First-principles data

Cd3BeS2Te2 [R3m], (11-20) surface, 8.4-Å-thick slab by HSE12 => calculated minimum direct energy gap 2.683 eV
ThCs2H2S4 [P-1] by HSE06 hybrid DFT => calculated minimum direct energy gap 3.694 eV